First-principles data

## Cu2 O24 P6 Te1 Ti3 (space group No. 146)
HSE results
calculated direct band gap: 2.12 eV
calculated band gap with SOC: 2.09 eV
calculated direct band gap with SOC: 2.09 eV